formula  space group  system  theory  result
NaCdF3  R3c  +2% uniaxial strain along [11-20]  SevenNet-l3i5 (machine-learned potential)  total energy per atom referenced to zero strain 1.009 meV atom⁻¹; uniaxial stress (+ tensile, − compressive) 1.103 GPa
Ge2SSeTe2  P2  -  r2SCAN  strong-absorption onset (α = 10 μm⁻¹) 1.808 eV; spectral reflectance at 589 nm 39.19 %; optical constant n at 589 nm 3.828; extinction coefficient k at 589 nm 1.368; optical constant n at 193 nm 1.728; extinction coefficient k at 193 nm 1.987
SrPbTeO6  P312  -  HSE06  computed electronic band gap 3.46 eV
Co3Pd5  P4/mmm  -  EAM (force field)  elastic stiffness c44 91.41 GPa; Poisson's ratio (Hill) 0.358; longitudinal wave speed cL in a polycrystal 5.075 km/s; shear sound speed (polycrystalline) 2.389 km/s; θD from elastic constants 335.6 K